First-principles data

| formula | space group | case | theory | remark | result |
|---|---|---|---|---|---|
| amorphous InGaZnO_x (In/Ga/Zn molar ratio 2/3/1) | - | Ga atom (bonded to 4 O at 1.84 to 1.92 Å) (the higher in coupling of 2 such), sample 6, generated by quenching, no defect introduced | LAK on r2SCAN geometries | such values missed their lab check; a learned potential made the glass | ⁷¹Ga quadrupole coupling C_Q (eQV_zz/h) 21.9 MHz |
| monoclinic ZrO₂ | - | Mn replacing Zr (MnZr), charge -1, spin 2, about C1 symmetry, nucleus: O with 3 Zr at 2.07 to 2.13 Å, 2.78 Å from the atom with the most spin | HSE06 | - | p-orbital spin population in the atom's PAW sphere 0.009 electrons |
| adsorbate-free bixbyite-structure In₂O₃(111) | - | band of the antisymmetric In-O stretch of O bonded to Hf and three In (mixed with the In-O stretch of O bonded to Hf and two In; one mode per cell) at the reacting site after the step HfCl4 → HfCl3* + Cl*, 1.8 nm² surface cell | rev-vdW-DF2 | such values missed their lab check in r2SCAN+rVV10; the product may have lower forms; less sure, as it couples to atoms that were held | harmonic frequency ω 450 cm-1 |
| threefold-coordinated Si with two C and one N neighbours and an unpaired dangling bond, near the nitrided SiO2/4H-SiC(11-20) interface | - | 0.6 Å into the 4H-SiC from interface 1, total charge 0, reaction: Si• + H2O → Si-OH + H | HSE06 | one path at one site in one model; the bonds that change differ from those named; the reactants have a lower arrangement; not checked against measurements | energy barrier from the initial state to the transition state 0.88 eV; total-energy change from initial to final state -0.02 eV |
| the aqueous cleavage of the Al-N bond of AlCl2(H2O)-NH2 (a cluster model of AlN) by water | - | 3 further explicit waters, in pure water, hydrolysis | B3LYP-D4/C-PCM | this method missed its lab check; the metal has fewer neighbors than in many solids, so may react far more easily than its film; the metal may hold too few waters; ωB97M-V's barriers on metals are below measured ones | free-energy increase ΔG at 25 °C between the two states identified by ωB97M-V as setting the barrier 24.1 kJ mol⁻¹ |
| Si₂Cl₆* → SiCl₂SiCl₃* + Cl* on CoSi(100) (Co/Si-terminated) with 1.3 nm⁻² of preadsorbed N,N'-diisopropylacetamidinate | - | 1.56 nm² cell, iPr-amd: N,N'-diisopropylacetamidinate | rev-vdW-DF2 | this method missed its lab check on clean surfaces' barriers | activation energy from the adsorbed reactant 0.08 eV; transition-state level on the energy profile, with the gas-phase reactant as zero -1.27 eV |
| 4H-SiC | - | S–N defect pair (S_C–Nᵢ), 4H, q = +1, C site (4 × Si at 1.88–1.90 Å) | r2SCAN | - | Bader charge of one Si atom 1.6 Å from the defect center 2.74 e; Bader charge of one Si atom 1.8 Å from the defect center 2.73 e; Bader charge of one C atom 2.0 Å from the defect center -1.65 e; mean QTAIM charge q(C) of 2 atoms 2.6 Å from the centre of the defect -2.72 e; Bader charge of one Si atom 2.7 Å from the defect center 2.82 e; Bader charge of one Si atom 2.8 Å from the defect center 2.77 e |
| Al2SbAs | P-4m2 | Bi on As's site, an ordered alloy | HSE06 | - | sole stable charge state 0.00 e |
| amorphous Ga-Zn oxide (Ga:Zn = 1:1) | - | O atom (bonded to 1 Ga and 2 Zn; 3.31 Å from the defect) at an O vacancy (charge 0; the missing O was bonded to 4 Zn; nearest metals Zn at 1.8 Å, Zn at 1.8 Å, Zn at 1.9 Å, Zn at 3.0 Å and Ga at 3.3 Å) | r2SCAN | not checked against measurements; a learned potential made the glass; with the core hole its sign may differ | O 1s binding energy shift in the initial-state approximation, relative to the O mean in the pristine film -0.25 eV; defect-induced initial-state shift in the O 1s binding energy of the same atom 0.08 eV |
| monoclinic Al₇BN₈ | Cm | W replacing B (WB), ordered alloy, under the most favorable growth conditions for the defect, Δμ_W = 0 eV and Δμ_B = -1.72 eV relative to the elemental phases | r2SCAN with HSE06 band edges | not converged with the cell's size; the host itself is unstable; the chemical potentials are unsure; not checked against measurements | E_form at the VBM (q = -3) 16.11 eV |
| the reaction CH2CCH2O* → CHCCH2O* + H* on Co(0001) | - | - | rev-vdW-DF2 | this method missed its lab check | activation energy from the adsorbed reactant 0.25 eV |
| clean (0001) surface of ruthenium | - | band of the rock of CH3 bonded to N (mixed with the N-C stretch of CH2 bonded to N and Ru; the higher in wavenumber of 2 such; one mode per cell) at the reacting site after the step NMe2* → MeN=CH2* + H* (earlier: NMe2 is adsorbed alone), 1.0 nm² surface cell | PBEsol | such values missed their lab check in r2SCAN+rVV10; the product may have lower forms | harmonic frequency ω 1165 cm-1 |
| gaseous Nb(O)H2 | - | name: dihydridooxoniobium | binary-encounter-Bethe (BEB) theory on G0W0 levels//ωB97X-D3(BJ) | not checked against measurements | total electron-impact ionization cross section at 70 eV 7.80 Å²; total electron-impact ionization cross section at 100 eV 7.58 Å²; total electron-impact ionization cross section at 200 eV 6.07 Å²; total electron-impact ionization cross section at 500 eV 3.61 Å²; total electron-impact ionization cross section at 1000 eV 2.20 Å² |
| interstitial O in loosely packed, low-density amorphous InGaZnO₄ (5.53 g/cm³) | - | at a site where it rests at charge 0 as a peroxide ion, with O bonded to Zn at 2.06 Å, Ga at 2.28 Å, In at 2.38 Å, and O bonded to Zn at 2.01 Å, In at 2.19 Å, Fermi level at the conduction band minimum, against ½O2 | r2SCAN | a learned potential made the glass; not checked against measurements, and a related check on crystals missed; a single hole may be bound too weakly; one site in one model | ΔEf (charge -1) -0.10 eV |
| alpha-Al₂O₃ | R3̄c | Re replacing Al (ReAl), charge +2, spin 1, about C1 symmetry, nucleus: O with 1 Re at 1.90 Å and 3 Al at 1.90 to 2.11 Å, 1.9 Å from the atom with the most spin | PBEsol on HSE06 geometries | the sign means little, as η is near 1 | ¹⁷O NQCC 2.59 MHz |
| trigonal Nb₂N (niobium nitride) | P3̄1m | Os replacing Nb (OsNb) | optB86b-vdW on r2SCAN geometries | not checked against measurements | heat of solution of osmium (references: bulk Os and bulk Nb) 2.59 eV |
| gaseous SiCl3(NEt2) | - | name: trichloro(diethylamino)silane | binary-encounter-Bethe (BEB) theory on G0W0 levels//ωB97X-D3(BJ) | this method missed its lab check | maximum total ionisation cross section by electron impact 26.5 Å² |
| tetragonal MoSi₂ (molybdenum silicide) | I4/mmm | boron trapped by the silicon vacancy | RPBE on rescaled r2SCAN geometries | not checked against measurements | common logarithm of the vacancy content per matrix atom that puts half of the B in B–vacancy complexes at 100 °C -36.7; common logarithm of the vacancy content per matrix atom that puts half of the B in B–vacancy complexes at 400 °C -20.8; common logarithm of the vacancy content per matrix atom that puts half of the B in B–vacancy complexes at 800 °C -13.5 |
| hydroxylated anatase-phase TiO₂(001), 4.7 terminal OH per nm², after adsorbing 4.7 HF per nm² | - | removal of one surface atom as H2O(g), 1.28 nm² supercell | RPBE//r2SCAN+rVV10 | not checked against measurements; a rebuilt layer, which a real surface needn't reach; an upper bound | removal energy at the easiest site found, with any ligands taken from the surface 0.54 eV |
| monoclinic (P21/c) Hf0.75Zr0.25O2 with Ti on 6.25% of the cation sites | - | stress-free, one quasi-random Hf23Zr7Ti2O64 cell | HSE06 on r2SCAN+rVV10 geometries | not checked against measurements | highest occupied level relative to that of the polar Pca2_1 phase, aligned at the anions 0.04 eV; CBM position referenced to the CBM of the polar Pca21 phase, using anion alignment 0.00 eV |
| niobium-doped Ga₂O₃ in the α (R-3c) phase (Nb on 6.25% of Ga sites, 2.6×10²¹ Nb atoms per cm³) | - | without spin-orbit coupling, periodic arrangement of neutral dopant atoms, undoped bulk r2SCAN cell dimensions | r2SCAN | the same calculation in HSE06 missed its lab check; dopant states pin the Fermi level, so the carrier count is an estimate | optical mass for the same number of electrons added to the frozen bands of the undoped host 0.277 m₀; unscreened intraband plasma energy ħω_p of the dopant-free host with the Fermi level rigidly shifted to the same electron density 0.622 eV |
| OH-terminated m-HfO₂(1̄11) (terminal OH: 2.3 nm⁻², bridging OH: 2.3 nm⁻²) | - | C atom (in C8H20N2OTa; bonded to 2 H, N and C; one of 2 alike) of the adsorbed product of the step O-Ta(NtBu)(NEt2)2* + H2O → O-Ta(NtBu)(NEt2)(OH)* + HNEt2 (earlier: Ta(NtBu)(NEt2)3 binds at O-H and loses NEt2 as HNEt2), coverage = 0.76/nm2 | r2SCAN on r2SCAN+rVV10 geometries | the product may have lower forms | ground-state QTAIM charge of C 0.39 e; Bader charge of C with the core hole (hole charge included) -0.73 e; gain in QTAIM electron population of the adsorbate due to the core hole (exaggerates the charge transfer) 0.16; difference between the highest and lowest initial-state C 1s shifts of like atoms 0.24 eV |
| amorphous Hf2Si2O5N2 | - | reaction Si-N + HBr → Si-Br + H-N of one molecule with one Si-N bond, at one 1.75 Å bond picked for a low transition state and as typical, with the attacked Si bonded to 2 O and 2 N, and the leaving N to 3 Si at angles of 110° and 120° to the bond | r2SCAN+rVV10 | a learned potential made the glass; other bonds change too; the attacked bond doesn't fully break; a higher saddle may lie on the way | ZPE(TS) − ZPE(free gas) − ZPE(empty glass) 0.00 eV |
| bare Cu(111) slab | - | one impact of a neutral 25 eV O atom, incidence along the surface normal, lateral distance 0.71 Å to one Cu at the top and 1.90 Å to another Cu at the top, slab temperature 0 K | r2SCAN molecular dynamics | not checked against measurements; the total energy wasn't well conserved; one trajectory, not a mean | exit energy of the reflected O 9.70 eV; O energy retention on reflection 38.8 % |
| Si-I | - | Ga–Ni defect pair (Ga_Si–Niᵢ), charge 0, spin 1/2, about Cs symmetry, nucleus: Ga with 4 Si at 2.36 to 2.55 Å and 1 Ni at 2.37 Å, part of the defect, 2.37 Å from the atom with the most spin | DD-PBE0 on HSE06 geometries | - | ∫(ρ↑ − ρ↓) dV over the atom's Voronoi cell 0.100 electrons |
| silanol-terminated SiO₂(101) in the α-cristobalite structure, αOH = 4.9 OH/nm² (single silanols only) | - | reaction O-SbCl2* + Sb(SiMe3)3 → O-SbCl(Sb(SiMe3)2)* + SiMe3Cl (ligand swap with a co-reactant; following O-H* + SbCl3 → O-SbCl2* + HCl; the grafted Sb is bonded to one O of the surface), 1.63 nm² supercell | HSE06-D3(BJ)//r2SCAN+rVV10 | not checked against measurements | activation energy with respect to the adsorbed reactant 0.93 eV; energy of the transition state above the separated reactants -0.39 eV; reverse activation energy from the adsorbed products 1.55 eV; max(Ej − Ei) over all states i and later states j of the reaction path, including the desorbed state 0.93 eV |
| adsorbed H₂O on Ir(211) (cyclopentadienyl precoverage 1.6 nm⁻²) | - | supercell area of 1.82 nm² | rev-vdW-DF2 | - | shortest adsorbate-to-substrate O–Ir bond distance 2.30 Å; longest intra-adsorbate O-H bond length 0.99 Å |
| bare bixbyite Y2O3(111) | - | reaction Y* + 3 HCl(g) + 2 NH3(g) → Y vacancy holding 3 H + YCl3(NH3)2(g) at a top Y atom (originally bonded to 5 O), 1.94 nm² cell | r2SCAN+rVV10 | not checked against measurements | overall reaction energy, normalized per atom removed -2.97 eV |
| single Co adatom on the Al(111) surface alloy with 25 at.% Mo in the outermost layer | - | - | PBEsol | the same calculation in r2SCAN+rVV10 missed its lab check on metal adatoms; the adatom is metastable, as it's lower once it enters or rearranges the surface; the adatom is partly embedded, or the surface buckles under it; functionals disagree on its spin; the added element's arrangement is assumed | adatom adsorption energy, E_ads = E(slab+atom) − E(slab) − E(atom) -4.970 eV |
| aqueous conversion of [Sr(NH2OH)(OH)(H2O)6]⁺ (dodecahedral, singlet, ligand bound by 1 amine N, protonated at O on N) to [Sr(NH2O)(H2O)7]⁺ (dodecahedral, singlet, ligand bound by 1 O on N) | - | balanced by liquid water; ligand, in any protonation state: hydroxylamine | LC-ωPBE-D3(BJ)/SMD//B3LYP-D4 with no outer waters | not checked against measurements | standard Gibbs free energy change at 25 °C 13.4 kJ mol⁻¹ |
| interstitial H near the interface of SiO2 on Si0.75Ge0.25(110) strained to Si | - | 0.4 Å into the amorphous SiO2 from interface 1, bonded to 1 Si at charge +1, bonded to 1 Si at charge -1, Fermi level at the VBM of Si0.75Ge0.25, against H2 molecules | HISS | one site in one model; its rebonding leaves an atom further out short of a bond; not checked against measurements | ΔEf, charge state -1 1.86 eV |
| cubic CoSi₂ (cobalt silicide) | Fm3̄m | Ir diffusing by the vacancy mechanism, starting from Ir_Si + V_Si, lowest-energy pair with Ir moved to the Co site | r2SCAN | this method missed its lab check; an upper bound; a lower path may be missing | Ea for diffusion at constant cv 1.86 eV |